zincite (ZnO), Na(Zn)–Na(Zn) center, charge -1, spin 1/2, about Cs symmetry, nucleus: Na with 4 O at 2.14 to 2.27 Å, part of the defect, 2.27 Å from the atom with the most spin / DD-PBE0 on HSE06 geometries (remark: the isotropic part lacks core polarization) / isotropic ²³Na hyperfine coupling a: -5.41 MHz / axial ²³Na hyperfine coupling b (A∥ = a + 2b): 4.12 MHz